Simulation summary

Compound  Symmetry  Case  Functional  Remark  Result
Ta3N5  Cmcm  vanadium (V, which isn't a vacancy) on Ta's site, on the 8f site with 6 N neighbours at a mean 2.09 Å, with chemical potentials relative to the elements of -1.69 eV for V and -1.68 eV for Ta  r2SCAN with HSE06 band edges  not converged with the cell's size; not checked against measurements  defect formation energy at the valence band maximum (q = -3) 7.77 eV
PZO  #55  Ru interstitial (Ruᵢ), dopant-favourable growth limit, μ_Ru − μ_Ru(elemental) = 0 eV  r2SCAN with HSE06 band edges  a lower state may be missing; an unsure finite-size correction; not checked against measurements  defect formation energy at the valence band maximum (q = +5) -5.05 eV
arsenic selenide  #12  Se-site I (I_Se), 4i Wyckoff site, 3 As neighbours, mean distance 2.58 Å, most favourable growth conditions, Δμ_I = -1.06 eV and Δμ_Se = -0.2 eV relative to the elemental phases  r2SCAN+rVV10 with HSE06 band edges  not converged with the cell's size; not checked against measurements  defect formation energy at the valence band maximum (q = +1) 0.57 eV; defect formation energy at the valence band maximum (q = -1) 2.08 eV; formation energy (EF = Eg/2) 1.10 eV
A-lanthana  -  Co interstitial (Coᵢ), dopant-favourable growth limit, μ_Co − μ_Co(elemental) = 0 eV  r2SCAN with HSE06 band edges  a lower state may be missing; an unsure finite-size correction; not checked against measurements  defect formation energy at the valence band maximum (q = +5) -4.63 eV; defect formation energy at the valence band maximum (q = +4) -4.28 eV
luzonite Ga₀.₇₅Al₀.₂₅As  #215  Ga-site Cu (Cu_Ga), ordered phase of the alloy, optimal growth conditions for incorporation, chemical potentials of 0 eV (Cu) and -0.9 eV (Ga) relative to their elemental references  r2SCAN with HSE06 band edges + a polaron self-interaction correction  not checked against measurements  defect formation energy at the valence band maximum (q = -1) 1.59 eV; formation energy (EF = Eg/2) 0.76 eV
ordered In₀.₅Al₀.₅P  #115  Cu interstitial (Cuᵢ), dopant-favourable growth limit, μ_Cu − μ_Cu(elemental) = 0 eV  r2SCAN with HSE06 band edges  a lower state may be missing; the defect may not keep this charge in a larger cell; not checked against measurements  defect formation energy at the valence band maximum (q = +2) 0.67 eV
2H-MoSe2  P63/mmc  interstitial Au, in the growth that favours it most, with chemical potentials relative to the elements of 0 eV for Au  r2SCAN+rVV10 with HSE06 band edges  a lower state may be missing; not checked against measurements  defect formation energy at the valence band maximum (q = +1) 1.87 eV; defect formation energy at the valence band maximum (q = 0) 2.91 eV; formation energy (EF = Eg/2) 2.56 eV
MgZnSe2  P-4m2  F on Se's site, an ordered alloy, in the growth that favours it most, with chemical potentials relative to the elements of -5.17 eV for F and -1.66 eV for Se  r2SCAN+rVV10 with HSE06 band edges  not checked against measurements  defect formation energy at the valence band maximum (q = +1) -0.28 eV; defect formation energy at the valence band maximum (q = -1) 4.51 eV; formation energy (EF = Eg/2) 1.19 eV
ordered Ga₀.₈₇₅Al₀.₁₂₅As  #216  Ga-site Li (Li_Ga), ordered alloy, Wyckoff 24g, coordinated by 4 As at an average distance of 2.46 Å, most favourable growth limit, chemical potentials relative to the elemental phases of -1.15 eV (Li) and -0.89 eV (Ga)  r2SCAN with HSE06 band edges  not checked against measurements  defect formation energy at the valence band maximum (q = -2) 2.50 eV; formation energy (EF = Eg/2) 1.02 eV
MgZn3Se4  P-43m  Nb on Mg's site, an ordered alloy, in the growth that favours it most, with chemical potentials relative to the elements of -0.35 eV for Nb and -1.41 eV for Mg  r2SCAN with HSE06 band edges  an unsure finite-size correction; not checked against measurements  defect formation energy at the valence band maximum (q = +3) -0.91 eV
rutile TiO2  P42/mnm  interstitial Mo, with the pure elements as reservoirs  HSE  a lower state may be missing; the guest may have taken a host atom's site; a hybrid suits this metal reservoir poorly; not checked against measurements  defect formation energy at the valence band maximum (q = +5) -11.81 eV; defect formation energy at the valence band maximum (q = +4) -9.23 eV
cubic perovskite STO  -  Sr-site Cd (Cd_Sr), best-case growth conditions for incorporation, μ_Cd = -1.42 eV and μ_Sr = -5.91 eV with the elemental standard states as zero  r2SCAN with HSE06 band edges  not checked against measurements  defect formation energy at the valence band maximum (q = +2) -0.49 eV; defect formation energy at the valence band maximum (q = 0) 0.75 eV; formation energy (EF = Eg/2) 0.75 eV